When cubic SnInBa2O6 (space group Fm-3m) is calculated with r²SCAN, the shear modulus is 60.3 GPa, the Young's modulus is 156 GPa, the Poisson ratio is 0.30, the density is 6.80 g/cm³, the hydrostatic bulk modulus is 129 GPa and the universal anisotropy index is 0.31.